## monoclinic Na2LaReN4 (C2)
HSE06 results
computed band gap: 2.75 eV

## tetragonal CrMnAl2 (P4mm), (110) slab, 10.2 Å thick film
PET-OMat-S (machine-learned potential) results
surface energy: 1.79 J/m^2

## orthorhombic BaSeS (Cmcm), 2D form, 2L
HLE17 results
CBM depth below vacuum: 4.13 eV

## triclinic In7P2Sb5 (P1), substitutional S impurity at the Sb site (S_Sb) (site 5 of 5), sublattice concentration 1/10
PET-MAD-S 1.6 (machine-learned potential) results
substitution energy: -0.50 eV

## FeIr2Pd (R3m), (11-20) surface, 4.0 Å film
r²SCAN results
magnetic moment: 0.94 Bohr magnetons per atom

## orthorhombic La2Pd2Cu (Immm), (100) slab, 6.8 Å thick film
HISS+SOC results
remark: doubtful: it includes the strain energy of another functional's geometry
surface energy: 1.07 J/m^2

## rhombohedral Ti3Mo2Al2C3 (R3m)
PBEsol results
density of states within about 0.4 eV of the Fermi energy: 0.442 states/eV per atom

## monoclinic CaCrF5 (C2/c), substitutional O impurity at the F site (O_F) (site 2 of 3), sublattice concentration 1/20
PBEsol results
computed E_LUMO − E_HOMO: 0.480 eV

## tetragonal Ti4VN4 (I4/m), (001) slab, 4.2 Å thick film
r²SCAN+D3(BJ) results
density of states within about 0.2 eV of the Fermi energy: 0.641 states/eV per atom

## Cd3HgTe4 (Pmm2)
GW (G₀W₀@r²SCAN) results
computed width of the largest electronic gap close to E_F: 0.899 eV
computed E_LUMO − E_HOMO: 0.899 eV
experiment: Cd0.75Hg0.25Te (alloy, F-43m): optical gap 1.03 eV (film, electrodeposited, annealed at 300 C, optical absorption)

## tetragonal CuInSn (P4/nmm)
r²SCAN results
a: 4.487 Å
c-axis lattice parameter: 6.393 Å
ρ: 7.664 g/cc
mean nearest-neighbor separation: 2.752 Å
smallest interatomic separation: 2.746 Å

## hexagonal Ba4Mg2RhCu (P-6m2), substitutional Ag impurity at the Cu site (Ag_Cu), sublattice concentration 1/4
MACE-MPA-0 (machine-learned potential) results
substitution energy: -0.48 eV